{"formula": "Pt2CoFe(110)", "sg": "Pmmm", "case": "8.7 Å film", "xc": "BLYP", "remark": "doubtful: it includes the strain energy of another functional's geometry", "surface energy [J/m2]": 1.27}